compound  symmetry  case  measured  functional  remark  result
Ga3AlN3P  P3m1  -  -  LDA  doubtful: it includes the strain energy of another functional's geometry  formation energy -0.55 eV/atom
rhombohedral LiAg$_{3}$TiSe$_{3}$S  R3m, rhombohedral  -  -  r²SCAN  -  density 4.788 g/cm³; mean distance to the nearest neighbour 2.474 Å; lattice constant a 8.591 Å; lattice constant c 10.54 Å; mean distance from Se to its 5 nearest neighbours 2.635 Å; mean distance from S to its 5 nearest neighbours 2.498 Å
cubic indium digermanate  -  -  In2Ge2O7 (C2/m): band gap = 4.43 eV  PBE0  -  theoretical smallest direct gap 3.895 eV
Zr2Ir3Cd2  R-3m  +1.2% uniaxial strain along [1-100]  -  PET-OMat-S (machine-learned potential)  without LO-TO splitting  highest zone-center phonon frequency 192 cm-1